According to DFT-r2SCAN, the (023) surface of Y2HfO5 [Cmcm] has a surface energy σ of 1.1 J m⁻².

At the DFT-r2SCAN level, a (20-21) slab of Nb2SiC [P63/mmc] shows a surface energy σ of 2.2 J m⁻².

At the DFT-r2SCAN level, a (110) slab of Rb2HfO3 [Cmcm] shows a surface energy σ of 0.4 J m⁻².

According to DFT-r2SCAN, the (11-3) surface of Ca2MgIrO6 [P21/c] has a surface energy σ of 1.4 J m⁻².

According to DFT-r2SCAN, a (201) slab of SnSe2 [Pa-3] has a surface energy σ of 0.1 J m⁻².

According to r2SCAN+rVV10, a (101) slab of Si2BP [I-42d] (remark: may be polar) has a surface energy σ of 1.9 J m⁻².

At the DFT-r2SCAN level, a (221) slab of Y4PdZn [F-43m] shows a surface energy σ of 1.2 J m⁻².

According to DFT-r2SCAN, a (010) slab of ZrSnO4 [Cmmm] has a surface energy σ of 1.3 J m⁻².

At the r2SCAN+rVV10 level, a (111) slab of Bi3TaO7 [P-1] shows a surface energy σ of 0.8 J m⁻².

At the r2SCAN+rVV10 level, the (012) surface of CsAs2Te4 [P1] shows a surface energy σ of 0.2 J m⁻².

According to r2SCAN+rVV10, a (11-2) slab of WCl4 [C2/m] has a surface energy σ of 0.2 J m⁻².

At the DFT-r2SCAN level, a (103) slab of GdRh4B4 [P42/nmc] shows a surface energy σ of 1.8 J m⁻².

At the DFT-r2SCAN level, a (213) slab of BaLa2ZnO5 [I4/mcm] shows a surface energy σ of 1.0 J m⁻².

At the DFT-r2SCAN level, a (11-26) slab of Ti3N2 [R-3c] shows a surface energy σ of 2.5 J m⁻².

At the DFT-r2SCAN level, a (11-20) slab of Mg3OsO6 [R-3] shows a surface energy σ of 1.1 J m⁻².

At the DFT-r2SCAN level, a (120) slab of CaGeO3 perovskite [Pnma] shows a surface energy σ of 1.1 J m⁻².

According to DFT-r2SCAN, a (311) slab of Os2TaAl [Fm-3m] has a surface energy σ of 3.6 J m⁻².

At the r2SCAN+rVV10 level, a (010) slab of CsErZnTe3 [Cmcm] shows a surface energy σ of 0.3 J m⁻².

At the DFT-r2SCAN level, a (112) slab of ScZn12 [I4/mmm] shows a surface energy σ of 1.1 J m⁻².

According to DFT-r2SCAN, a (0001) slab of Lu3Al [P63/mmc] has a surface energy σ of 1.2 J m⁻².

According to DFT-r2SCAN, the (10-10) surface of NiAs-type ScTe [P63/mmc] has a surface energy σ of 0.6 J m⁻².

At the r2SCAN+rVV10 level, a (310) slab of Mg3TeSe2 [Cmc21] shows a surface energy σ of 0.5 J m⁻².

At the DFT-r2SCAN level, a (100) slab of In2GaP3 [I-4m2] shows a surface energy σ of 0.8 J m⁻².

At the DFT-r2SCAN level, a (10-11) slab of MnCo5Ga4 [R-3m] shows a surface energy σ of 2.1 J m⁻².